Calculated properties

| Formula | Symmetry | Case | measured | Theory | Remark | Result |
|---|---|---|---|---|---|---|
| orthorhombic BMoNb | Cmcm, No. 63 | - | - | DFT-r2SCAN | - | calculated density 8.59 g cm⁻³; signed distance to the hull of all other phases (positive above) 42 meV/atom; cohesion energy 6.64 eV atom⁻¹; density of states at the Fermi level 0.38 per eV per atom |
| orthorhombic Sb2Te3 | Pnma, No. 62 | - | Sb2Te3 (rhombohedral, R-3m): formation enthalpy -56.5 kJ/mol (298 K) | HSE06+D3 | - | ΔH_f -0.1 eV atom⁻¹ |
| tetragonal BPSi2 | I-42d, No. 122 | - | - | DFT-HSE06 | - | theoretical energy gap 0.9 eV |
| triclinic CaO3Pb | P-1, No. 2 | - | - | the study of doping limits (r2SCAN, against HSE06's band edges) | - | n-type Fermi-level limit below E_C -0.42 eV; p-type Fermi-level pinning energy above the valence-band maximum 1.48 eV |
| monoclinic Cr4O32P8RhSn3 | Cm, No. 8 | - | - | r2SCAN+U | the magnetic order is undecided | largest site-resolved magnetic moment 2.99 Bohr magnetons; spontaneous magnetization 0.27 T; absolute value of the spin polarization at E_F 100 %; energetic preference for ferromagnetism over the lowest-lying alternative ordering -1 meV per magnetic atom |
| monoclinic Sc3Se2Te2(101) surface | C2/m, No. 12 | - | - | DFT-r2SCAN | - | surface energy 0.5 J m⁻² |
| orthorhombic La2Rh3Sn5 | Ibam, No. 72 | - | - | r2SCAN+rVV10 | - | minimum site-exchange energy of two unlike atoms 1.83 eV |
| rhombohedral Co2Fe15Nd2 | R-3m, No. 166 | - | - | DFT-r2SCAN | - | minimum site-exchange energy of two unlike atoms -0.42 eV |
| trigonal Ca2O3Sr | P-3m1, No. 164 | Zn interstitial defect | - | the study of a defect (r2SCAN, against HSE06's band edges) | - | defect formation energy at mid-gap under the most favorable growth conditions 2.85 eV; ΔE_f of the interstitial (E_F at mid-gap, μ of the pure element) 2.82 eV |
| tetragonal BaPSn | P4/nmm, No. 129 | - | - | r2SCAN+rVV10 | - | mean atomic volume 32 Å³/atom |
| Li2CoSnO4 | P2/m | - | - | DFT-HSE06 | - | ΔH_f -1.8 eV atom⁻¹ |
| chalcopyrite As2BeGe(110) surface | - | - | - | r2SCAN+rVV10 | - | ionization potential (IP) 5.3 eV |